Simulation summary

At the r²SCAN+rVV10 level, In(SH)S (Pmn2_1) shows a magnetic moment of 0.0 μB per atom.
At the HSE06 level, Ag8Se (I4/mmm) shows a magnetic moment of 0.0 μB per atom.